r2SCAN meta-GGA gives the fcc Ir(111) / about 20 Å of melt-quenched TaN / fcc Ir(111) junction (the lowest in energy of 3 small samples, listed from the bottom up, close-packed rows parallel, the two leads aligned) (remark: a learned potential made the glass) a net Bader charge per area of the lower Ir of -6.0 e/nm², a net Bader charge per area of the TaN of 12.0 e/nm² and a net Bader charge per area of the upper Ir of -6.0 e/nm².

r2SCAN meta-GGA gives the fcc Ir(111) / 4 atomic planes of hcp Re(0001) / fcc Ir(111) junction (listed from the bottom up, strained by up to 1%, close-packed rows parallel, the two leads aligned) (remark: an idealized interface) a net Bader charge per area of the lower Ir of -4.0 e/nm², a net Bader charge per area of the Re of 7.9 e/nm² and a net Bader charge per area of the upper Ir of -4.0 e/nm².

r2SCAN meta-GGA gives the fcc-Ir(111)/bcc-Ta(110) (4 ML)/fcc-Ir(111) junction (listed from the bottom up, matched at 6:5:6 surface cells, strained by up to 0.9%, each crystal's close-packed rows turned from the last one's by 19° then 19°, the two leads twinned) (remark: an idealized interface) a net Bader charge per area of the lower Ir of -6.7 e/nm², a net Bader charge per area of the Ta of 13.4 e/nm² and a net Bader charge per area of the upper Ir of -6.7 e/nm².

r2SCAN meta-GGA gives the Ir(111)/WSi<sub>2</sub>(110) heterointerface (fcc Ir, C11b WSi<sub>2</sub>) (listed from the bottom up, matched at 3:1 surface cells, strained by up to 2.3%, close-packed rows parallel) (remark: an idealized interface) a net Bader charge per area of the lower Ir of -7.3 e/nm² and a net Bader charge per area of the upper WSi2 of 7.3 e/nm².

r2SCAN meta-GGA gives the fcc Ir(111) / 1 atomic plane of hcp Ru(0001) / fcc Ir(111) junction (listed from the bottom up, strained by up to 0.4%, close-packed rows parallel, the two leads twinned) (remark: an idealized interface) a net Bader charge per area of the lower Ir of -1.7 e/nm², a net Bader charge per area of the Ru of 3.4 e/nm² and a net Bader charge per area of the upper Ir of -1.7 e/nm².

r2SCAN meta-GGA gives the fcc Ir(111) / about 10 Å of melt-quenched TiN / fcc Ir(111) junction (the lowest in energy of 3 small samples, listed from the bottom up, close-packed rows parallel, the two leads aligned) (remark: a learned potential made the glass; the film is partly ordered) a net Bader charge per area of the lower Ir of -4.2 e/nm², a net Bader charge per area of the TiN of 9.5 e/nm² and a net Bader charge per area of the upper Ir of -5.3 e/nm².

r2SCAN meta-GGA gives the fcc Ir(111) / Si-terminated fluorite CoSi2(111) junction (listed from the bottom up, matched at 13:7 surface cells, strained by up to 0.7%, each crystal's close-packed rows turned from the last one's by 5°) (remark: an idealized interface) a net Bader charge per area of the lower Ir of -6.6 e/nm² and a net Bader charge per area of the upper CoSi2 of 6.6 e/nm².

r2SCAN meta-GGA gives the fcc Ir(111) / D023 Al3Zr(114) junction (listed from the bottom up, matched at 28:3 surface cells, strained by up to 1.4%, each crystal's close-packed rows turned from the last one's by 13°) (remark: an idealized interface) a net Bader charge per area of the lower Ir of -11.6 e/nm² and a net Bader charge per area of the upper Al3Zr of 11.6 e/nm².

r2SCAN meta-GGA predicts that the fcc Ir(111) / 6 atomic planes of Ta-terminated anti-CdI2-type Ta2N(0001) / fcc Ir(111) junction (listed from the bottom up, matched at 9:7:9 surface cells, strained by up to 0.2%, each crystal's close-packed rows turned from the last one's by 19° then 19°, the two leads aligned) (remark: an idealized interface) has a net Bader charge per area of the lower Ir of -7.4 e/nm², a net Bader charge per area of the Ta2N of 14.8 e/nm² and a net Bader charge per area of the upper Ir of -7.4 e/nm².